First-principles data

crystal  space group  system  method  remark  result  measured
Cs3Na5Te8  Cm  -  PBEsol  doubtful: the cells may differ in a second way, such as a distortion that only some of them made, so their differences needn't come from the stated change  V/N 37.2 Å3/atom  -
Al2V3HfC2  P3m1, no. 156  neutral vanadium vacancy (Vac(V)) (site 3 of 3), 32-site supercell, all Δμ = 0 relative to the elemental phases  rev-vdW-DF2  doubtful: it includes the strain energy of another functional's geometry  ΔEf 3.82 eV  -
MnAuZn2  I-4m2  (100) surface, 4.0 Å film  PBEsol+DMFT  -  largest long-lived d-shell local moment in the paramagnetic state 3.833 Bohr magnetons; largest instantaneous d-electron local moment 3.888 Bohr magnetons  -
Al7Ga5  C2/m, no. 12  neutral Ga vacancy (VGa) (next to 8 Al and 4 Ga), periodic cell with 36 atoms  HSE06  -  mean density of states in a window of roughly ±0.4 eV centred on EF 0.361 states/eV per atom  -
Na2UO4  Pbam  N substituting for O (5-fold site), 12.5% N  HSE06  doubtful  calculated largest spacing between adjacent energy levels near the Fermi level 1.612 eV; net spin magnetic moment per cell 0.991 Bohr magnetons  -
AlGaBN3  Cmc21, no. 36  neutral B self-interstitial (B(i)), periodic cell with 24 atoms  LDA  -  calculated largest spacing between adjacent energy levels near the Fermi level 1.601 eV; calculated E_LUMO − E_HOMO 0.165 eV  -
TiVMo2Pd2  Imma  -  HSE06  -  V/N 14.9 Å3/atom  -
Cd3ZnHg2Mg2S8  Pm, no. 6  -  r2SCAN  -  mh* (harmonic average over directions) 0.448 m_0; MgHgZn2S4–MgHgCd2S4 mixing energy (R3m endmembers as reference) 1.874 meV per atom  -
Al3RuNb8C4  Imm2, no. 44  neutral C vacancy (VC) (site 2 of 2), periodic cell with 32 atoms  HSE06  -  mean density of states in a window of roughly ±0.4 eV centred on EF 0.376 states/eV per atom  -
ScInN2  P3m1  (11-20) surface, 5.3 Å film  HSE06  -  calculated band gap 1.81 eV  -
BiSF  -  O substituting for S in a sheet, 25% O  HSE06  doubtful  electron affinity 5.00 eV  -
Cu2Te  Cmcm, no. 63  two-dimensional (2D) nanosheet, 1L  HSE06+D3(BJ)  doubtful  work function 4.41 eV  -
AlCuPd2  Pmmm, no. 47  -  PBEsol  doubtful: it relaxed to a cell whose proportions differ from the given one's by over 8%  bulk modulus B 181 GPa  -
Al2CuNiCo  P3m1, no. 156  (11-20) facet, 3.9 Å thick layer  PBEsol  -  work function 4.52 eV  -
Ir3Cr  Pm-3m, no. 221  -  HSE03  -  mean density of states in a window of roughly ±0.4 eV centred on EF 0.557 states/eV per atom; spin polarisation of the electronic states near the Fermi level 33.89 %; max. atomic spin moment ms 2.891 Bohr magnetons  -
MnP-type IrSi  Pnma  (110) surface, 8.4 Å film  HSE06  -  mean density of states in a window of roughly ±0.2 eV centred on EF 0.325 states/eV per atom  -
Cs4RuO4  C2/m  (010) surface, 6.6 Å film  HSE06  -  electron affinity 0.66 eV  -
Ag2PtPdO4  P2/m, no. 10  -  TPSS  doubtful: it includes the strain energy of another functional's geometry  PdAgO2–PtAgO2 mixing energy (P2/m endmembers as reference) 14.19 meV per atom  -
FeV2S4  Pm, no. 6  -  PET-OMat-S (machine-learned potential)  -  V/N 16.3 Å3/atom  -
Au4HfSc  P4/mmm, no. 123  -  r2SCAN+D3(BJ)  -  calculated band gap 0.00 eV  -
La2Nb2O5S2  I4/mmm  -  SevenNet-0 (machine-learned potential)  -  c44 18.48 GPa; ν (Hill average) 0.352  -
ZnIr3  I4/mmm, no. 139  Cd dopant on a Zn site (CdZn), on 1 of 8 sublattice sites  SOGGA  doubtful: it includes the strain energy of another functional's geometry  substitutional energy 1.33 eV  -
CuPt6Co5  -  film with its surfaces parallel to the (010) planes, ~11 Å slab cut parallel to {110} of the tetragonal parent structure, with Ni occupying the outermost Co sites  HISS  doubtful: the run may have ended in a false, metastable or unconverged electronic or spin state  work function 5.20 eV  -
KHO  P21/c, no. 14  neutral interstitial He (He(i)), 24-site supercell, all Δμ = 0 relative to the elemental phases  r2SCAN  -  ΔEf 0.48 eV  -
Ag2GeTe3  Imm2  (010) surface, 13.1 Å film  LDA  -  calculated band gap 0.00 eV  bulk Ag2GeTe3 (phase not stated): band gap = 0.25 eV (existence of the compound disputed)
Y4BS3  Cmmm, no. 65  -  HSEsol  -  V/N 20.3 Å3/atom  -
IrPdW6  Pm-3, no. 200  -  vdW-DF-C09  -  calculated band gap 0.00 eV  -
NiCo2Ru3  P3m1, no. 156  (11-20) facet, 3.9 Å thick layer  LDA  -  magnetic moment 0.70 μ_B/atom  -
RhZrMg  P4/nmm, no. 129  (100) facet, 9.7 Å thick layer  HSE06  doubtful: it includes the strain energy of another functional's geometry  surface energy per unit area 1.80 J m⁻²  -
Pb6S2Se3Te  C2/m  P substituting for S, 12.5% P  r2SCAN  -  a-axis length 18.97 Å; lattice parameter b 4.362 Å; c lattice constant 8.738 Å; average distance from the dopant site to its 6 nearest neighbors 2.931 Å; relative change in volume per atom -0.471 %  -
MoCa2O5  C2, no. 5  (100) facet, 4.3 Å thick layer  HSEsol  doubtful: it includes the strain energy of another functional's geometry  surface energy per unit area 1.39 J m⁻²  -
NbW2S3Te3  Cm  As substituting for S (site 2 of 3), 1 in 9  r2SCAN+rVV10  -  a-axis length 13.64 Å; lattice parameter b 3.429 Å; c lattice constant 10.47 Å; average distance from the dopant site to its 3 nearest neighbors 2.597 Å; relative change in volume per atom -0.204 %  -